First-principles data

[r2SCAN] SiTiW8 (space group Cmmm, #65): G-modulus = 98 GPa, E = 262 GPa
[r2SCANh] Be7CdGe8N16 (space group P1, #1): net magnetic moment μ = 0.00 Bohr magnetons per atom